Calculated properties

gas-phase reaction CH3CH(CH3)NHCCH → CH3CHCH3 + CHCNH; a collision-limit estimate on CCSD(T)//PBE0-D3(BJ) with Lindemann falloff (remark: not checked against measurements); upper bound on the rate constant as log10(k/s⁻¹), 300 °C, 100 Pa N<sub>2</sub> -6.5
gas-phase reaction OCHNCO → NCHO + CO; a collision-limit estimate on CCSD(T)//PBE0-D3(BJ) with Lindemann falloff (remark: not checked against measurements; the products need a change of spin); upper bound on the rate constant as log10(k/s⁻¹), 300 °C, 100 Pa N<sub>2</sub> -15.3
gas-phase reaction AlH2(dmap) → AlH2(CH3NCH2CH(CH3)O) + CH3, dmap: 1-dimethylamino-2-propoxide; a collision-limit estimate on PBE0-D3(BJ) with Lindemann falloff (remark: not checked against measurements); upper bound on the rate constant as log10(k/s⁻¹), 300 °C, 100 Pa N<sub>2</sub> -8.4
gas-phase reaction Si2Cl6 → 2 SiCl3; a collision-limit estimate on PBE0-D3(BJ) with Lindemann falloff (remark: not checked against measurements); upper bound on the rate constant as log10(k/s⁻¹), 300 °C, 100 Pa N<sub>2</sub> -8.2
gas-phase reaction CH3CH2CH2CH2CH3 → CH3CH2CH2 + C2H5; a collision-limit estimate on CCSD(T)//PBE0-D3(BJ) with Lindemann falloff (remark: not checked against measurements); upper bound on the rate constant as log10(k/s⁻¹), 300 °C, 100 Pa N<sub>2</sub> -12.4
the gas-phase reaction Zn(iPr-amd)(C2H5) → Zn(iPr-amd) + C2H5, iPr-amd: N,N'-diisopropylacetamidinate; a collision-limit estimate on ωB97M(2)//PBE0-D3(BJ) with Lindemann falloff (remark: not checked against measurements); upper bound on the rate constant as log10(k/s⁻¹), 300 °C, 100 Pa N<sub>2</sub> -6.4
gas-phase reaction TiBr3 → TiBr2 + Br; a collision-limit estimate on r²SCAN-D4//PBE0-D3(BJ) with Lindemann falloff (remark: not checked against measurements); upper bound on the rate constant as log10(k/s⁻¹), 300 °C, 100 Pa N<sub>2</sub> -21.1
the gas-phase reaction Al(CH3CH(CH2)CH3)2(CH3) → Al(CH3CH(CH2)CH3)2 + CH3; a collision-limit estimate on PBE0-D3(BJ) with Lindemann falloff (remark: not checked against measurements); upper bound on the rate constant as log10(k/s⁻¹), 300 °C, 100 Pa N<sub>2</sub> -12.5
gas-phase reaction HfI4 → HfI3 + I; a collision-limit estimate on PBE0-D3(BJ) with Lindemann falloff (remark: not checked against measurements); upper bound on the rate constant as log10(k/s⁻¹), 300 °C, 100 Pa N<sub>2</sub> -15.4
gas-phase reaction Ni(Me-amd)2 → Ni(CH3NC(CH3)NCH2) + HMe-amd, HMe-amd: N,N'-dimethylacetamidine, Me-amd: N,N'-dimethylacetamidinate; transition-state theory on r²SCAN-D4//PBE0-D3(BJ) with Lindemann falloff (remark: the same calculation in ωB97M-V missed its lab check on main-group rates; the saddle lies below the separated products; a ground state's spin is unsure; a bond opens before this saddle, over an unknown barrier); upper bound on the rate constant as log10(k/s⁻¹), 300 °C, 100 Pa N<sub>2</sub> -5.1
gas-phase reaction RuF5 → RuF4 + F; a collision-limit estimate on PBE0-D3(BJ) with Lindemann falloff (remark: not checked against measurements); upper bound on the rate constant as log10(k/s⁻¹), 300 °C, 100 Pa N<sub>2</sub> -6.1
gas-phase reaction Al(iPr-amd)Cl2 → Al(CH3)Cl2 + CH3CH(CH3)NC(CH3)NCHCH3, iPr-amd: N,N'-diisopropylacetamidinate; transition-state theory on CCSD(T)//PBE0-D3(BJ) with Lindemann falloff (remark: the same calculation in ωB97M-V missed its lab check on main-group rates; the saddle lies below the separated products; a bond opens before this saddle, over an unknown barrier); upper bound on the rate constant as log10(k/s⁻¹), 300 °C, 100 Pa N<sub>2</sub> -11.4
the gas-phase reaction AlH2(CH3CH(CH3)O) → AlH(CH3CH(CH3)O) + H; a collision-limit estimate on PBE0-D3(BJ) with Lindemann falloff (remark: not checked against measurements); upper bound on the rate constant as log10(k/s⁻¹), 300 °C, 100 Pa N<sub>2</sub> -13.6
the gas-phase reaction Al(EtCp) → AlH + cyclo[C(CHCH3)CHCHCHCH]; transition-state theory on CCSD(T)//PBE0-D3(BJ) with Lindemann falloff (remark: the same calculation in ωB97M-V missed its lab check on main-group rates; the saddle lies below the separated products); upper bound on the rate constant as log10(k/s⁻¹), 300 °C, 100 Pa N<sub>2</sub> -7.2
the gas-phase reaction NCCHO → HCO + CN; a collision-limit estimate on ωB97M-V//PBE0-D3(BJ) with Lindemann falloff (remark: not checked against measurements; unsure, as CCSD(T) disagrees); upper bound on the rate constant as log10(k/s⁻¹), 300 °C, 100 Pa N<sub>2</sub> -26.7
gas-phase reaction Hacac → CH3C(O)CHC(CH2)OH + H, Hacac: acetylacetone (enol); a collision-limit estimate on ωB97M-V//PBE0-D3(BJ) with Lindemann falloff (remark: not checked against measurements); upper bound on the rate constant as log10(k/s⁻¹), 300 °C, 100 Pa N<sub>2</sub> -18.5
gas-phase reaction NiO → Ni + O; a collision-limit estimate on PBE0-D3(BJ) with Lindemann falloff (remark: not checked against measurements; a ground state's spin is unsure); upper bound on the rate constant as log10(k/s⁻¹), 300 °C, 100 Pa N<sub>2</sub> -24.3
gas-phase reaction Al(C2H5)2(dmap) → Al(C2H5)(dmap) + C2H5, dmap: 1-dimethylamino-2-propoxide; a collision-limit estimate on ωB97M(2)//PBE0-D3(BJ) with Lindemann falloff (remark: not checked against measurements); upper bound on the rate constant as log10(k/s⁻¹), 300 °C, 100 Pa N<sub>2</sub> -11.1
gas-phase reaction Zn(C2H5)F → ZnF + C2H5; a collision-limit estimate on CCSD(T)//PBE0-D3(BJ) with Lindemann falloff (remark: not checked against measurements); upper bound on the rate constant as log10(k/s⁻¹), 300 °C, 100 Pa N<sub>2</sub> -10.0
gas-phase reaction WBr3 → WBr2 + Br; a collision-limit estimate on r²SCAN-D4//PBE0-D3(BJ) with Lindemann falloff (remark: not checked against measurements; a ground state's spin is unsure); upper bound on the rate constant as log10(k/s⁻¹), 300 °C, 100 Pa N<sub>2</sub> -20.0
gas-phase reaction CH3NHCH2CH2N(CH3)CH3 → CH3N(CH2)CH3 + CH3NHCH2; a collision-limit estimate on ωB97M-V//PBE0-D3(BJ) with Lindemann falloff (remark: not checked against measurements); upper bound on the rate constant as log10(k/s⁻¹), 300 °C, 100 Pa N<sub>2</sub> -6.3
gas-phase reaction Cu(acac)2 → Cu(acac)(CH3) + CH3C(O)CHCO, acac: acetylacetonate; transition-state theory on PBE0-D3(BJ) with Lindemann falloff (remark: the same calculation in ωB97M-V missed its lab check on main-group rates; the saddle lies below the separated products; a bond opens before this saddle, over an unknown barrier); upper bound on the rate constant as log10(k/s⁻¹), 300 °C, 100 Pa N<sub>2</sub> -7.0
the gas-phase reaction SiClI3 → SiClI2 + I; a collision-limit estimate on ωB97M(2)//PBE0-D3(BJ) with Lindemann falloff (remark: not checked against measurements); upper bound on the rate constant as log10(k/s⁻¹), 300 °C, 100 Pa N<sub>2</sub> -10.3
gas-phase reaction Ru(C2H5)Cp(CO)2 → Ru(C2H5)Cp(CO) + CO; a collision-limit estimate on ωB97M(2)//PBE0-D3(BJ) with Lindemann falloff (remark: not checked against measurements; the bound may be far too high); upper bound on the rate constant as log10(k/s⁻¹), 300 °C, 100 Pa N<sub>2</sub> 4.7